{"formula": "cubic perovskite lead hafnate", "xc": "WC", "remark": "doubtful", "hole mass (harmonic mean over directions) [m_e]": 1.703}
{"formula": "BaSr2Sn3O9", "sg": "P4/mmm", "case": "under biaxial strain of +1.6% in the (001) plane", "xc": "PBEsol", "remark": "doubtful", "hole mass (harmonic mean over directions) [m_e]": 1.077}
{"formula": "ordered Hf0.25Ti0.75O2", "sg": "Cm", "case": "under biaxial strain of -2.4% in the (001) plane", "xc": "GFN1-xTB (tight binding)", "remark": "doubtful", "hole mass (harmonic mean over directions) [m_e]": 3.639}
{"formula": "ScSn2TaO6", "sg": "Pmm2", "xc": "LAK", "remark": "doubtful", "hole mass (harmonic mean over directions) [m_e]": 0.540}
{"formula": "HfSnN2F2", "sg": "P-4m2", "xc": "PBEsol", "hole mass (harmonic mean over directions) [m_e]": 1.575}
{"formula": "cubic STO", "case": "pressure: 6 GPa", "xc": "TPSS", "remark": "doubtful", "hole mass (harmonic mean over directions) [m_e]": 1.108}
{"formula": "BiScO3", "sg": "R3c", "case": "-0.5% biaxial strain in the (0001) plane", "xc": "PBEsol", "remark": "doubtful", "hole mass (harmonic mean over directions) [m_e]": 1.967}
{"formula": "BiAsO4", "sg": "I41/a", "case": "+2% biaxial strain in the (001) plane", "xc": "AM05", "hole mass (harmonic mean over directions) [m_e]": 1.079}
{"formula": "ordered AlTe0.5Se0.5", "sg": "R3m", "xc": "LDA (VWN)", "hole mass (harmonic mean over directions) [m_e]": 0.314}
{"formula": "ordered Ge0.5Si2.5N4", "sg": "Pm", "case": "under biaxial strain of -1.5% in the (001) plane", "xc": "GFN1-xTB (tight binding)", "hole mass (harmonic mean over directions) [m_e]": 1.893, "energy relative to the unstrained cell [meV/atom]": 5.307, "mean in-plane stress, positive in tension [GPa]": -4.957}
{"formula": "Sc2InGaSe6", "sg": "R3", "case": "+2% biaxial strain parallel to (0001), zero out-of-plane strain", "xc": "PBE", "remark": "doubtful: the gap is so narrow that the bands may be inverted", "hole mass (harmonic mean over directions) [m_e]": 0.654}
{"formula": "AgBr", "sg": "F-43m", "xc": "GFN1-xTB (tight binding)", "hole mass (harmonic mean over directions) [m_e]": 1.138, "lab value": "AgBr (Fm-3m): hole mass 0.79 m_e (single crystal, polaron mass; one of two values from band anisotropy, cyclotron resonance)"}
{"formula": "Li2TaNbO6", "sg": "Fm-3m", "xc": "revTPSS", "remark": "doubtful", "hole mass (harmonic mean over directions) [m_e]": 1.655}
{"formula": "ordered Mg0.5Zn0.5O", "sg": "R3m", "case": "pressure: 2 GPa", "xc": "r²SCAN", "hole mass (harmonic mean over directions) [m_e]": 0.917}
{"formula": "berlinite aluminium phosphate", "sg": "P3121", "case": "under biaxial strain of +1% in the (0001) plane", "xc": "LDA", "remark": "doubtful", "hole mass (harmonic mean over directions) [m_e]": 3.692}
{"formula": "thallium arsenic selenide", "sg": "R3m", "case": "under biaxial strain of +2% in the (10-10) plane", "xc": "WC", "hole mass (harmonic mean over directions) [m_e]": 0.519, "energy relative to the unstrained cell [meV/atom]": 2.411, "mean in-plane stress, positive in tension [GPa]": 0.637}
{"formula": "Ga2AlN3", "sg": "Imm2", "xc": "r²SCAN+rVV10+SOC", "hole mass (harmonic mean over directions) [m_e]": 0.495}
{"formula": "sodium orthoplumbate", "sg": "P-1", "case": "lattice fixed to that of Na4SnO4", "xc": "PBE+D3(BJ)", "remark": "doubtful", "hole mass (harmonic mean over directions) [m_e]": 1.462}
{"formula": "delafossite AuAlO2", "sg": "R-3m", "xc": "r²SCAN+rVV10", "hole mass (harmonic mean over directions) [m_e]": 0.426}
{"formula": "AgMg2GaSe4", "sg": "Pmn21", "case": "+3.6% biaxial strain in the (010) plane, other dimensions held", "xc": "PBEsol", "hole mass (harmonic mean over directions) [m_e]": 0.400, "energy relative to the unstrained cell [meV/atom]": 22.33, "mean in-plane stress, positive in tension [GPa]": 3.725}
{"formula": "ordered Hf0.4Zr0.6O2", "sg": "R-3m", "case": "pressure: 7.5 GPa", "xc": "PBE", "hole mass (harmonic mean over directions) [m_e]": 0.724}
{"formula": "Mg2Cd4S3Se3", "sg": "P3m1", "xc": "r²SCAN", "hole mass (harmonic mean over directions) [m_e]": 0.469}
{"formula": "HfGeSi2O8", "sg": "Imm2", "xc": "PBEsol", "hole mass (harmonic mean over directions) [m_e]": 1.554}
{"formula": "monoclinic hafnia", "case": "ε_[010] = +3%, uniaxial", "xc": "vdW-DF-cx", "hole mass (harmonic mean over directions) [m_e]": 2.946}
{"formula": "ScGa2AlN4", "sg": "P-42m", "xc": "PBEsol", "hole mass (harmonic mean over directions) [m_e]": 1.657}
{"formula": "YGaAl2N4", "sg": "P-42m", "case": "[110]–[001] shear strain: +5.4%", "xc": "revPBE", "hole mass (harmonic mean over directions) [m_e]": 1.815}
{"formula": "In2BP2As", "sg": "Imm2", "xc": "PBE", "hole mass (harmonic mean over directions) [m_e]": 0.134}
{"formula": "silicon carbide", "sg": "P63/mmc", "xc": "r²SCAN+D3(BJ)", "hole mass (harmonic mean over directions) [m_e]": 0.644, "lab value": "SiC (6H, P63mc): hole mass 1 m_e"}
{"formula": "scandium tantalate", "sg": "P-4m2", "xc": "revPBE", "hole mass (harmonic mean over directions) [m_e]": 1.219}
{"formula": "Ga2LuAlO6", "sg": "R3", "xc": "PBEsol", "hole mass (harmonic mean over directions) [m_e]": 2.150}
{"formula": "Li4ZrTiSi2O10", "sg": "P4mm", "case": "+2.4% biaxial strain in the (001) plane, other dimensions held", "xc": "PBEsol", "hole mass (harmonic mean over directions) [m_e]": 1.546, "energy relative to the unstrained cell [meV/atom]": 10.89, "mean in-plane stress, positive in tension [GPa]": 6.721}
{"formula": "GaScAl2O6", "sg": "R3", "case": "under biaxial strain of -1.5% in the (0001) plane", "xc": "AM05", "hole mass (harmonic mean over directions) [m_e]": 1.605}